Computed values

Calculations on BeTe (F-43m) with G0W0@r2SCAN (with r2SCAN's spin-orbit coupling added) yield a theoretical least direct gap by G0W0 with spin-orbit coupling of 4.75 eV and a theoretical excess of the least direct gap over the band gap by G0W0 with spin-orbit coupling of 1.79 eV. Calculations on triclinic GeNb₉O₉Cl₂₀F (P1) with G0W0@r2SCAN (with r2SCAN's spin-orbit coupling added) yield a theoretical least direct gap by G0W0 with spin-orbit coupling of 1.89 eV and a theoretical excess of the least direct gap over the band gap by G0W0 with spin-orbit coupling of 0.00 eV.